Formula & Case & Theory & Remark & NQCC C_Q for ²H [MHz] & Electric field gradient asymmetry parameter \\
\hline
amorphous InGaZnO4 of low density (5.24 g/cm³) & H atom (neighbours Ga at 1.55 Å (which has 3 O); nearest O at 2.70 and 2.79 Å) at an O vacancy holding two H (charge 0; as two H on metals; the missing O was bonded to 2 Ga and 1 Zn; nearest metals Ga at 1.9 Å, Zn at 2.1 Å, Ga at 2.2 Å, In at 3.4 Å and Ga at 3.7 Å) & HSE06 on r2SCAN geometries & such values missed their lab check, which had only other elements; a learned potential made the glass & 0.075 & 0.04 \\